DFT results

crystal	symmetry	system	theory	vacuum work function [eV]
Ti4InBiN2	P-6m2, #187	(11-20) facet, 4.8 Å film	r²SCAN+SOC	3.79
LaTi2Ga4	I4/mmm, #139	(101) facet, 12.7 Å film	PBEsol	4.40